- CdMg₂O₄Zn(010) surface (Amm2, No. 38), film thickness 8.0 Å: DFT-PBE mean nearest-neighbor separation 1.940 Å, slab thickness d between the centres of the outermost atoms 7.026 Å, smallest interatomic separation 1.891 Å
- F₄FeMg(010) surface (Cmmm, No. 65), film thickness 10.2 Å: DFT-PBEsol mean nearest-neighbor separation 1.969 Å, slab thickness d between the centres of the outermost atoms 9.579 Å, smallest interatomic separation 1.904 Å
- Hf₄SSe₄Te₃ (P3m1, No. 156), ultrathin sheet, 1L: PBE+D3(BJ) mean nearest-neighbor separation 2.673 Å, geometric thickness (center to center of the outermost atoms) 3.430 Å, a-axis length 7.545 Å
- NO₂SrTa(010) surface (Pmc2₁, No. 26), film thickness 11.5 Å: DFT-PBEsol mean nearest-neighbor separation 2.028 Å, slab thickness d between the centres of the outermost atoms 10.57 Å, smallest interatomic separation 1.789 Å
- rock-salt AgCl(001) surface (Fm-3m, No. 225), film thickness 8.4 Å: DFT-PBE mean nearest-neighbor separation 2.775 Å, slab thickness d between the centres of the outermost atoms 5.721 Å, smallest interatomic separation 2.746 Å
- O₄SiZn₂(010) surface (Pbam, No. 55), film thickness 9.4 Å: DFT-PBEsol mean nearest-neighbor separation 1.832 Å, slab thickness d between the centres of the outermost atoms 7.754 Å, smallest interatomic separation 1.749 Å
- InNa(110) surface (Pm-3m, No. 221), film thickness 8.0 Å: DFT-PBE mean nearest-neighbor separation 3.223 Å, slab thickness d between the centres of the outermost atoms 5.862 Å, smallest interatomic separation 3.142 Å
- MoNi, slab model of the (001) surface, film thickness ca. 11 Å, Miller indices {001} in the underlying tetragonal lattice, W substitution at the outermost Mo positions: DFT-PBE mean nearest-neighbor separation 2.517 Å, geometric thickness (center to center of the outermost atoms) 9.219 Å, substituent–host NN distance in the slab 2.446 Å
- ordered Ga₀.₈Al₀.₂As(010) surface (Cm, No. 8), film thickness 8.2 Å: DFT-PBE mean nearest-neighbor separation 2.474 Å, slab thickness d between the centres of the outermost atoms 6.640 Å, smallest interatomic separation 2.449 Å
- L12 FeNi₃(111) surface (Pm-3m, No. 221), film thickness 6.0 Å: DFT-PBEsol mean nearest-neighbor separation 2.436 Å, slab thickness d between the centres of the outermost atoms 3.983 Å, smallest interatomic separation 2.430 Å
- zinc-blende InSb(110) surface, film thickness 18.8 Å: DFT-PBE mean nearest-neighbor separation 2.860 Å, slab thickness d between the centres of the outermost atoms 16.99 Å, smallest interatomic separation 2.842 Å
- Ba2PdO3 (Immm), (010) surface, 8.3 Å film: DFT-PBE mean nearest-neighbor separation 2.247 Å, slab thickness d between the centres of the outermost atoms 6.651 Å, smallest interatomic separation 2.010 Å
- Cl₆CrTi (C2, No. 5), ultrathin sheet, 2 monolayers: rev-vdW-DF2 mean nearest-neighbor separation 2.369 Å, geometric thickness (center to center of the outermost atoms) 8.532 Å, average spacing between adjacent layers 5.809 Å
- SnGeO4 (Cmmm), (100) surface, 12.9 Å film: DFT-PBEsol mean nearest-neighbor separation 1.909 Å, slab thickness d between the centres of the outermost atoms 12.57 Å, smallest interatomic separation 1.798 Å
- graphite (C) (P63/mmc), sheet, 3 layers: r2SCAN+rVV10 mean nearest-neighbor separation 1.419 Å, geometric thickness (center to center of the outermost atoms) 6.742 Å, average spacing between adjacent layers 3.371 Å
- zinc-blende AsGa(110) surface, film thickness 6.1 Å: DFT-PBE mean nearest-neighbor separation 2.478 Å, slab thickness d between the centres of the outermost atoms 4.542 Å, smallest interatomic separation 2.464 Å
- Sb₂SiZn(11-20) surface (P3m1, No. 156), film thickness 4.3 Å: DFT-PBE mean nearest-neighbor separation 2.539 Å, slab thickness d between the centres of the outermost atoms 3.147 Å, smallest interatomic separation 2.513 Å
- B1 PbS(001) surface, film thickness 15.1 Å: DFT-PBE mean nearest-neighbor separation 2.860 Å, slab thickness d between the centres of the outermost atoms 11.81 Å, smallest interatomic separation 2.815 Å
- Na2La2Sb2O (Imm2), (100) surface, 4.7 Å film: DFT-PBE mean nearest-neighbor separation 2.663 Å, slab thickness d between the centres of the outermost atoms 4.445 Å, smallest interatomic separation 2.226 Å
- SrCa3O4 (R-3m), (11-20) surface, 6.9 Å film: DFT-PBEsol mean nearest-neighbor separation 2.238 Å, slab thickness d between the centres of the outermost atoms 5.387 Å, smallest interatomic separation 2.206 Å
- rock-salt InN(001) surface (Fm-3m, No. 225), film thickness 7.0 Å: DFT-PBEsol mean nearest-neighbor separation 2.306 Å, slab thickness d between the centres of the outermost atoms 4.620 Å, smallest interatomic separation 2.302 Å
- IrSn₂(110) surface (Fm-3m, No. 225), film thickness 9.0 Å: DFT-PBEsol mean nearest-neighbor separation 2.694 Å, slab thickness d between the centres of the outermost atoms 6.856 Å, smallest interatomic separation 2.646 Å
- AlGaIn₂N₄(11-20) surface (P3m1, No. 156), film thickness 5.1 Å: DFT-PBE mean nearest-neighbor separation 1.938 Å, slab thickness d between the centres of the outermost atoms 3.672 Å, smallest interatomic separation 1.813 Å
- ordered Ga₀.₂Al₀.₈As(100) surface (I-4, No. 82), film thickness 9.0 Å: DFT-PBEsol mean nearest-neighbor separation 2.491 Å, slab thickness d between the centres of the outermost atoms 7.914 Å, smallest interatomic separation 2.443 Å
- GePbSSe(100) surface (Pmn2₁, No. 31), film thickness 8.1 Å: DFT-PBEsol mean nearest-neighbor separation 2.581 Å, slab thickness d between the centres of the outermost atoms 6.294 Å, smallest interatomic separation 2.387 Å
- Hf₂S(10-10) surface (P6₃/mmc, No. 194), film thickness 5.9 Å: DFT-PBE mean nearest-neighbor separation 2.537 Å, slab thickness d between the centres of the outermost atoms 4.473 Å, smallest interatomic separation 2.504 Å
- AsGa₂InP₂(010) surface (Cm, No. 8), film thickness 6.0 Å: DFT (r2SCAN) mean nearest-neighbor separation 2.386 Å, slab thickness d between the centres of the outermost atoms 4.501 Å, smallest interatomic separation 2.312 Å
- monoclinic ZrO2 (P21/c), (100) surface, 10.1 Å film: DFT-PBEsol mean nearest-neighbor separation 2.038 Å, slab thickness d between the centres of the outermost atoms 9.287 Å, smallest interatomic separation 1.951 Å
- CoCu₃(11-20) surface (R-3m, No. 166), film thickness 3.7 Å: DFT-PBEsol mean nearest-neighbor separation 2.379 Å, slab thickness d between the centres of the outermost atoms 2.436 Å, smallest interatomic separation 2.121 Å
- Br₂Pb (Cmce, No. 64), ultrathin sheet, 2 monolayers: rev-vdW-DF2 mean nearest-neighbor separation 3.057 Å, geometric thickness (center to center of the outermost atoms) 9.928 Å, average spacing between adjacent layers 6.523 Å
- CdMgO₃Zn(11-20) surface (P3m1, No. 156), film thickness 9.3 Å: DFT-PBEsol mean nearest-neighbor separation 2.039 Å, slab thickness d between the centres of the outermost atoms 8.117 Å, smallest interatomic separation 1.891 Å
- CoCu(001) surface (P2/m, No. 10), film thickness 6.1 Å: DFT-PBEsol mean nearest-neighbor separation 2.408 Å, slab thickness d between the centres of the outermost atoms 4.173 Å, smallest interatomic separation 2.369 Å